First-principles data

1. Na₂PbCdO₄ (C2/m): r2SCAN enthalpy of formation -1.43 eV/atom
2. Cs₄NiO₅ (P1̄): r2SCAN+U enthalpy of formation -1.18 eV/atom
3. Eu₂O₂S (P3̄m1): r2SCAN enthalpy of formation -2.84 eV/atom
4. Rb₄VO₃Br₂ (Cmcm): r2SCAN+U enthalpy of formation -2.05 eV/atom
5. Ba4Mn3NbO12 (R-3m): r2SCAN enthalpy of formation -2.79 eV/atom
6. Ca5MnO6 (C2/m): r2SCAN+U enthalpy of formation -3.06 eV/atom
7. CsAgCl₂ (Cmme): r2SCAN enthalpy of formation -1.42 eV/atom
8. AgLuS₂ (R3̄m): PBE enthalpy of formation -1.29 eV/atom
9. NaLaS₂ (sodium lanthanum sulfide) (I4₁/amd): r2SCANh enthalpy of formation -2.18 eV/atom
10. OsOCl₃ (P4₂/mnm): r2SCAN+rVV10 enthalpy of formation -0.82 eV/atom
11. K₂FeGaO₄ (P1): r2SCAN+rVV10 enthalpy of formation -1.95 eV/atom
12. K₂Hg₇ (P3̄m1): r2SCAN enthalpy of formation -0.25 eV/atom
13. LiYPtPb (F4̄3m): PBE enthalpy of formation -0.74 eV/atom
14. AlBS₃ (C2/c): HSEsol enthalpy of formation -0.77 eV/atom
15. VRh₃Ge₂ (Pmn2₁): r2SCAN enthalpy of formation -0.51 eV/atom
16. Os₂TiSi (Fm3̄m): r2SCAN enthalpy of formation -0.70 eV/atom